Computed values

According to r2SCAN meta-GGA, YbRu2Si2 (space group I4/mmm) has an electrons per atom (filled shells, Si 3p) of 2.7 and a band centre from the Fermi level (filled shells, Si 3p) of -3.52 eV.